First-principles data

Crystal  Symmetry  System  Functional  Remark  Result
Cd2SrSb2(0001) slab  No. 164  outermost layer Cd, subsurface Sb, from the bulk band edges  r2SCAN+rVV10  -  ionization potential 4.2 eV
Ta2TiC3(001) slab  No. 71  outermost layer half a plane of TiC, subsurface TaC  DFT (r2SCAN)  -  tensile surface stress averaged over directions 1.3 N/m
cubic indium digermanate  -  Mg(In)  r2SCAN with HSE06 band edges  further charges may be stable  transition level above valence band (0/-1) 0.95 eV; transition level below conduction band (0/-1) 2.14 eV
ordered SnI0.5Br1.5  No. 12  -  r2SCAN+rVV10  -  exfoliation energy 12.4 meV/Å²; exfoliation energy 71 meV/atom; exfoliation energy without relaxing the layer 15.0 meV/Å²; layer ionisation energy 6.38 eV
MnV8(110) slab  No. 139  outermost layer 3 V, subsurface V2Mn  DFT (r2SCAN)  -  tensile surface stress averaged over directions 0.2 N/m
LaZn2Al2  I4/mmm  (101) surface, ending in half a plane of La over Al  DFT (r2SCAN)  -  work function 3.1 eV
V0.75Ti0.25N  Fm-3m  random alloy  DFT (r2SCAN)  -  mean sizes of spin moments in atomic spheres (Ti) 0.06 μB; mean sizes of spin moments in atomic spheres (V) 1.15 μB
Ru2Si  No. 62  dilute B(Si)  DFT (r2SCAN)  -  heat of solution at saturation 1.20 eV; change of volume -4.7 Å³ per solute atom
Zn2GeSiP4  No. 82  neutral V(Si), Si-rich conditions  DFT (r2SCAN)  ends as P on Si's site beside a vacancy of P  formation energy 2.6 eV
CuNi3Co2(100) slab  No. 123  outermost layer 3 Ni, subsurface Co2Cu  DFT (r2SCAN)  -  work function 4.2 eV
SrSi6N8  No. 44  O(N), growth environment most conducive to this defect, lattice site 4c (0.21, 0, 0.56)  r2SCAN with HSE06 band edges  -  formation energy with Fermi level in mid gap -0.05 eV
Ta1.5Nb1.5B2  P4/mbm  random alloy  DFT (r2SCAN)  -  volume 13 Å³/atom
C15 Mg2La(111) slab  No. 227  outermost layer La, subsurface Mg and, on the other side, outermost layer 3 Mg, subsurface La  DFT (r2SCAN)  -  mean surface energy 0.90 J/m²; mean tensile surface stress averaged over directions 0.7 N/m
CrBeCe3S7(11-20) slab  No. 173  outermost layer Ce, subsurface CeS2, 2 S, Ce and 2 S  DFT (r2SCAN)  -  surface energy 0.8 J/m2
4H-carborundum  -  Cl(C), Wyckoff position 2b at (1/3, 2/3, 0.44)  hybrid DFT (HSE06)  -  zero phonon line (hole capture at charge +2) 1.80 eV; relaxation energy (hole capture at charge +2) 0.44 eV; mean phonon energy (hole capture at charge +2) 71 meV; lower bound on the Huang Rhys factor (hole capture at charge +2) 6.3; classical barrier to nonradiative capture (hole capture at charge +2) 1.04 eV; emission peak if radiative (hole capture at charge +2) 1.36 eV
wurtz-kesterite SnZnLi2Se4(010) slab  -  outermost layer LiZnSe2, subsurface LiSnSe2, from the bulk band edges  DFT (r2SCAN)  -  ionization potential 6.2 eV
AlxB1−xP (x = 0.923)  No. 216  randomly substituted solid solution  hybrid DFT (HSE06)  -  computed band gap 2.2 eV
InHg2CuS4(110) slab  No. 31  outermost layer CuS, subsurface HgS  DFT (r2SCAN)  -  outer atoms move out from slab middle (S) 0.05 Å; outer atoms move out from slab middle (Cu) -0.66 Å
AgZnVO4  I-4  interstitial H  r2SCAN with HSE06 band edges  -  unpaired electrons (charge +1) 0.00; unpaired electrons (charge 0) 1; unpaired electrons (charge -1) 0.00
SmRbO2  No. 166  H(i)  r2SCAN with HSE06 band edges  4f levels left out  transition level above valence band (+1/-1) 3.53 eV; transition level below conduction band (+1/-1) 1.40 eV
columbite magnesium metaniobate  -  N(O), Wyckoff 8d, x = 0.24, y = 0.38, z = 0.42  r2SCAN with HSE06 band edges  further charges may be stable  transition level above valence band (+3/+2) 1.64 eV; transition level below conduction band (+3/+2) 3.56 eV; transition level above valence band (+2/0) 1.78 eV; transition level below conduction band (+2/0) 3.42 eV; transition level above valence band (0/-1) 2.10 eV; transition level below conduction band (0/-1) 3.09 eV
Ga3CuAs2Te2(100) slab  No. 115  outermost layer CuGaAsTe, subsurface Ga2AsTe and, on the other side, outermost layer Ga2AsTe, subsurface CuGaAsTe  r2SCAN+rVV10  -  mean surface energy 0.70 J/m²; mean tensile surface stress averaged over directions 1.0 N/m
GeNTe(023) slab  No. 12  outermost layer N, subsurface N, N, half a plane of Te and N, from the bulk band edges  hybrid DFT (HSE06)  -  electron affinity 3.6 eV
gallium orthotantalate(111) slab  No. 12  outermost layer O, subsurface TaO and Ga  DFT (r2SCAN)  -  tensile surface stress averaged over directions 0.5 N/m